## Ba2Rh3InSn4 (P-4m2)
r2SCAN results
worst-axis ρ0λ: 38.3 ×10⁻¹⁶ Ω m²

## HgInGaTe4 (I-4)
r²SCAN+rVV10 shifted to the HSE06 gap results
theoretical optical absorption onset relative to Eg: 0.07 eV
optical absorption edge at 10 μm⁻¹ (direct transitions only): 2.32 eV
linear absorption coefficient (direct transitions, 589 nm): 4.9 per μm
ideal PCE at 0.5 μm absorber thickness (direct transitions only): 30.0 %